Calculated properties

BiRuAl2O6 in R3 by PET-OMat-S (machine-learned potential) -> shear modulus (Hill average) 75.21 GPa, Young's modulus (Hill average) 195.8 GPa, elastic constant C11 307.5 GPa, elastic constant C12 140.0 GPa, elastic constant C13 91.80 GPa, elastic constant C33 239.8 GPa
RuCuAl$_4$ intermetallic in I422, #97 by SevenNet-l3i5 (machine-learned potential) -> shear modulus (Hill average) 25.40 GPa, Young's modulus (Hill average) 70.57 GPa, elastic constant C11 139.7 GPa, elastic constant C12 117.2 GPa, elastic constant C13 80.81 GPa, elastic constant C33 128.0 GPa